Simulation summary

Within PBEsol+SOC, rocksalt table salt is found to have a G_VRH of 15.28 GPa, a VRH Young's modulus of 38.34 GPa, an elastic stiffness constant C11 of 55.34 GPa, an elastic stiffness constant C12 of 11.33 GPa and an elastic stiffness constant C44 of 11.93 GPa. Experiment gives NaCl (Fm-3m) a shear modulus of 15 GPa (cubic, polycrystal, 293 K), a Young's modulus of 38.96 GPa (single crystal), a C11 of 48.7 GPa (cubic, single crystal, 298 K), a C12 of 12.6 GPa (single crystal, 300 K, adiabatic, ultrasonic) and a C44 of 12.65 GPa (NaCl type, single crystal). Mo3Fe5 (Im-3m) was studied in EAM (force field), where its G_VRH equals 89.26 GPa, its VRH Young's modulus equals 233.4 GPa, its elastic stiffness constant C11 equals 289.9 GPa, its elastic stiffness constant C12 equals 158.7 GPa and its elastic stiffness constant C44 equals 109.7 GPa.